DFT results

Compound; Symmetry; Method; Result
ScPd4Cu; C2/m; r²SCAN; "absorptive part of the interband relative permittivity at 0.5 eV 45; absorptive part of the interband relative permittivity at 0.75 eV 30; absorptive part of the interband relative permittivity at 1 eV 29; absorptive part of the interband relative permittivity at 1.25 eV 26; absorptive part of the interband relative permittivity at 1.5 eV 24; absorptive part of the interband relative permittivity at 2 eV 25"
Ca6MgZn5; Cmmm, #65; r²SCAN; "absorptive part of the interband relative permittivity at 3 eV 5.2; absorptive part of the interband relative permittivity at 5 eV 3.1"